DFT results

rev-vdW-DF2 on r²SCAN+rVV10 geometries gives one Hf atom on a free-standing graphene monolayer with a divacancy and 4 substitutional O at its rim (remark: the same calculation in r2SCAN+rVV10 missed its lab check; a lower state that displaces an atom of the sheet isn't counted) a binding energy at the global-minimum site with respect to the free atom, positive if bound of 5.66 eV and a relative energy of the deepest site (zero: adatom on pristine sheet) of -4.04 eV.
HSE06+rVV10 on r²SCAN+rVV10 geometries gives one Cr atom on free-standing monolayer 1T-SnS2 with two S vacancies, one in each face and as close as they can be (remark: the same calculation in r2SCAN+rVV10 missed its lab check) a binding energy at the global-minimum site with respect to the free atom, positive if bound of 4.53 eV, a transition-state energy relative to the isolated atom, for passage through the sheet of -1.74 eV, a relative energy of the deepest site (zero: adatom on pristine sheet) of -1.73 eV and an energy of the penetration transition state referenced to the adatom on the pristine sheet of 1.06 eV.
HSE06+rVV10 on r²SCAN+rVV10 geometries gives single Cu adatom on a free-standing h-BN monolayer containing a divacancy (remark: the same calculation in r2SCAN+rVV10 missed its lab check) a binding energy at the global-minimum site with respect to the free atom, positive if bound of 6.26 eV and a relative energy of the deepest site (zero: adatom on pristine sheet) of -6.01 eV.
rev-vdW-DF2 on r²SCAN+rVV10 geometries gives one indium atom on an unsupported 1T-SnS2 monolayer with two sulfur vacancies, one on each side, at the closest possible distance (remark: the same calculation in r2SCAN+rVV10 missed its lab check) a binding energy at the global-minimum site with respect to the free atom, positive if bound of 2.29 eV, a transition-state energy relative to the isolated atom, for passage through the sheet of -0.48 eV, a relative energy of the deepest site (zero: adatom on pristine sheet) of 0.10 eV and an energy of the penetration transition state referenced to the adatom on the pristine sheet of 1.92 eV.
r²SCAN+rVV10 predicts that one Cr atom on suspended single-layer 1H-WS2 with a vacancy cluster of one W plus its six nearest-neighbour S atoms (remark: this method missed its lab check; the empty opening is metastable) has a binding energy at the global-minimum site with respect to the free atom, positive if bound of 5.55 eV, a most favourable site energy per Cr atom relative to bulk Cr of -1.80 eV and a relative energy of the deepest site (zero: adatom on pristine sheet) of -4.51 eV.
r²SCAN+rVV10 gives one indium atom on an unsupported 1T-phase PtS2 monolayer with one sulfur vacancy on the upper side (remark: this method missed its lab check) a binding energy at the global-minimum site with respect to the free atom, positive if bound of 2.87 eV, a transition-state energy relative to the isolated atom, for passage through the sheet of -0.68 eV, a most favourable site energy per In atom relative to bulk In of -0.23 eV, a relative energy of the pass-through transition state (zero: In atom in its bulk) of 1.97 eV, a relative energy of the deepest site (zero: adatom on pristine sheet) of -0.85 eV and an energy of the penetration transition state referenced to the adatom on the pristine sheet of 1.34 eV.
RPBE on r²SCAN+rVV10 geometries predicts that one Ag atom on free-standing monolayer graphene with a single C vacancy at 4% biaxial stretching (remark: the same calculation in r2SCAN+rVV10 missed its lab check) has a binding energy at the global-minimum site with respect to the free atom, positive if bound of 1.89 eV, a transition-state energy relative to the isolated atom, for passage through the sheet of 0.03 eV, a relative energy of the deepest site (zero: adatom on pristine sheet) of -2.15 eV and an energy of the penetration transition state referenced to the adatom on the pristine sheet of -0.24 eV.
r²SCAN+rVV10 gives one Mo atom on free-standing monolayer h-BN with a six-atom hole (one ring) whose 6 rim atoms each carry one H (remark: this method missed its lab check; a lower state that displaces an atom of the sheet isn't counted) a binding energy at the global-minimum site with respect to the free atom, positive if bound of 0.32 eV, a most favourable site energy per Mo atom relative to bulk Mo of 5.67 eV and a relative energy of the deepest site (zero: adatom on pristine sheet) of -0.07 eV.
RPBE on r²SCAN+rVV10 geometries gives single Pb atom on freestanding pristine monolayer HfS2 in the 1T phase (remark: the same calculation in r2SCAN+rVV10 missed its lab check) a binding energy at the global-minimum site with respect to the free atom, positive if bound of 1.51 eV.
PBEsol on rescaled r²SCAN geometries predicts that the Al_Cu–Mn_Cu defect pair in Cu [Fm-3m, #225] (108-site supercell, pair separation 4.40 Å, lattice-site separation 4.37 Å, 2 common host neighbors) (remark: the same calculation in r2SCAN missed its lab check on indium's pairs in Cu and Ag) has a pair binding energy (positive when binding is favorable) of 0.011 eV.
HSE06+rVV10 on r²SCAN+rVV10 geometries gives one Al atom on free-standing monolayer InSe with one Se vacancy in the upper face (remark: the same calculation in r2SCAN+rVV10 missed its lab check; a lower state that displaces an atom of the sheet isn't counted) a binding energy at the global-minimum site with respect to the free atom, positive if bound of 2.72 eV and a relative energy of the deepest site (zero: adatom on pristine sheet) of -1.59 eV.
rev-vdW-DF2 on r²SCAN+rVV10 geometries gives one Bi atom on free-standing monolayer 1H-WS2 with one S vacancy in the upper face (remark: the same calculation in r2SCAN+rVV10 missed its lab check) a binding energy at the global-minimum site with respect to the free atom, positive if bound of 2.81 eV, a transition-state energy relative to the isolated atom, for passage through the sheet of 6.44 eV, a relative energy of the deepest site (zero: adatom on pristine sheet) of -2.48 eV and an energy of the penetration transition state referenced to the adatom on the pristine sheet of 6.76 eV.
rev-vdW-DF2 on r²SCAN+rVV10 geometries gives single Hf atom on freestanding pristine monolayer TiS2 in the 1T phase (remark: the same calculation in r2SCAN+rVV10 missed its lab check; a lower state that displaces an atom of the sheet isn't counted) a binding energy at the global-minimum site with respect to the free atom, positive if bound of 6.78 eV.
RPBE on r²SCAN+rVV10 geometries predicts that one Cr atom on suspended single-layer 1H-WSe2 with one O substituting for Se on the upper side (remark: the same calculation in r2SCAN+rVV10 missed its lab check) has a binding energy at the global-minimum site with respect to the free atom, positive if bound of 0.49 eV, a transition-state energy relative to the isolated atom, for passage through the sheet of 1.52 eV, a relative energy of the deepest site (zero: adatom on pristine sheet) of -0.08 eV and an energy of the penetration transition state referenced to the adatom on the pristine sheet of 1.92 eV.
HSE06+rVV10 on r²SCAN+rVV10 geometries predicts that isolated In atom on substrate-free 1H-WSe2 single layer with two side-by-side through-thickness Se divacancies (remark: the same calculation in r2SCAN+rVV10 missed its lab check) has a binding energy at the global-minimum site with respect to the free atom, positive if bound of 2.77 eV and a relative energy of the deepest site (zero: adatom on pristine sheet) of -1.89 eV.
RPBE on rev-vdW-DF2 geometries predicts that Al single atom + V_S(top) + V_S(bottom), same column, in free-standing 1H-NbS2 monolayer (remark: the same calculation in r2SCAN+rVV10 missed its lab check) has a binding energy at the global-minimum site with respect to the free atom, positive if bound of 3.44 eV, a transition-state energy relative to the isolated atom, for passage through the sheet of -1.86 eV, a relative energy of the deepest site (zero: adatom on pristine sheet) of -0.14 eV and an energy of the penetration transition state referenced to the adatom on the pristine sheet of 1.43 eV.
r²SCAN gives the Cu-O pair (Cu on Al's site and interstitial O) in Al [Fm-3m] (108-site supercell) (remark: not checked against measurements; may not be converged with the k-mesh) an Eb of the most stable configuration found (Eb > 0 for attraction) of 0.029 eV.
rev-vdW-DF2 on r²SCAN+rVV10 geometries gives a single Au adatom on suspended graphene containing a divacancy with its 4 edge atoms alternately replaced by N and O (remark: the same calculation in r2SCAN+rVV10 missed its lab check) a binding energy at the global-minimum site with respect to the free atom, positive if bound of 0.80 eV, a transition-state energy relative to the isolated atom, for passage through the sheet of 0.20 eV, a relative energy of the deepest site (zero: adatom on pristine sheet) of -0.43 eV and an energy of the penetration transition state referenced to the adatom on the pristine sheet of 0.58 eV.
HSE06+rVV10 on r²SCAN+rVV10 geometries gives a single Sc adatom on freestanding graphene with a divacancy passivated by 4 H atoms, one per edge atom (remark: the same calculation in r2SCAN+rVV10 missed its lab check) a binding energy at the global-minimum site with respect to the free atom, positive if bound of 2.30 eV, a transition-state energy relative to the isolated atom, for passage through the sheet of -1.23 eV, a relative energy of the deepest site (zero: adatom on pristine sheet) of -1.10 eV and an energy of the penetration transition state referenced to the adatom on the pristine sheet of -0.03 eV.
r²SCAN+rVV10 predicts that one Ni atom on free-standing monolayer 1H-WS2 with one W vacancy (remark: this method missed its lab check) has a binding energy at the global-minimum site with respect to the free atom, positive if bound of 7.25 eV, a transition-state energy relative to the isolated atom, for passage through the sheet of -7.15 eV, a most favourable site energy per Ni atom relative to bulk Ni of -2.40 eV, a relative energy of the pass-through transition state (zero: Ni atom in its bulk) of -2.31 eV, a relative energy of the deepest site (zero: adatom on pristine sheet) of -4.25 eV and an energy of the penetration transition state referenced to the adatom on the pristine sheet of -4.16 eV.
rev-vdW-DF2 on r²SCAN+rVV10 geometries gives one tantalum atom on an unsupported 1T-HfSe2 monolayer with two selenium vacancies, one on each side, at the closest possible distance (remark: the same calculation in r2SCAN+rVV10 missed its lab check; the empty opening is metastable) a binding energy at the global-minimum site with respect to the free atom, positive if bound of 5.71 eV, a transition-state energy relative to the isolated atom, for passage through the sheet of -4.49 eV, a relative energy of the deepest site (zero: adatom on pristine sheet) of -0.52 eV and an energy of the penetration transition state referenced to the adatom on the pristine sheet of 0.70 eV.
HSE06+rVV10 on r²SCAN+rVV10 geometries predicts that a single Pb adatom on freestanding graphene with a divacancy passivated by 4 H atoms, one per edge atom (remark: the same calculation in r2SCAN+rVV10 missed its lab check) has a binding energy at the global-minimum site with respect to the free atom, positive if bound of 1.08 eV, a transition-state energy relative to the isolated atom, for passage through the sheet of 2.95 eV, a relative energy of the deepest site (zero: adatom on pristine sheet) of -0.62 eV and an energy of the penetration transition state referenced to the adatom on the pristine sheet of 3.41 eV.
HSE06+rVV10 on r²SCAN+rVV10 geometries predicts that single Hf atom on freestanding 1H-WS2 monolayer with one S vacancy in the top S layer (remark: the same calculation in r2SCAN+rVV10 missed its lab check) has a binding energy at the global-minimum site with respect to the free atom, positive if bound of 6.59 eV, a transition-state energy relative to the isolated atom, for passage through the sheet of -0.27 eV, a relative energy of the deepest site (zero: adatom on pristine sheet) of -4.60 eV and an energy of the penetration transition state referenced to the adatom on the pristine sheet of 1.72 eV.
r²SCAN+rVV10 predicts that Sr single atom + V_S(top) + V_S(bottom), same column, in free-standing 1H-MoS2 monolayer (remark: this method missed its lab check) has a binding energy at the global-minimum site with respect to the free atom, positive if bound of 4.09 eV, a transition-state energy relative to the isolated atom, for passage through the sheet of 2.89 eV, a most favourable site energy per Sr atom relative to bulk Sr of -2.11 eV, a relative energy of the pass-through transition state (zero: Sr atom in its bulk) of 4.87 eV, a relative energy of the deepest site (zero: adatom on pristine sheet) of -2.36 eV and an energy of the penetration transition state referenced to the adatom on the pristine sheet of 4.62 eV.